PBE run on orthorhombic LaScSe3 [Pnma, No. 62] finished: ρ = 5.36 g/cc, energy relative to competing phases = -11 meV/atom, atomisation energy per atom = 5.13 eV atom⁻¹